Calculated properties

Q: What does HSE give for near-interfacial V_O defect with one S atom added, a-SiO2 on a-InGaZnO4, model #2 (at a depth of 0.5 Å in amorphous InGaZnO4 from interface 2) (remark: one site in one model; this method missed its lab check)?
A: The isotropic S-33 hyperfine coupling constant of the atom with the largest spin density, charge state +1 is 41.9 MHz.